According to HSE03, tetragonal AlInN$_2$ [P4/mmm] has a calculated band gap of 2.2 eV. Measurements on Al0.5In0.5N (alloy, wurtzite, P63mc) find an optical gap of 2.56 eV (film, sputtered on sapphire, degenerate n-type 10^20-10^21 cm-3, Burstein-Moss shifted). According to PBEsol, monoclinic Al$_3$CuHf$_2$ [Cm] (-2% equibiaxial strain in (001)) has a calculated band gap of 0.0 eV.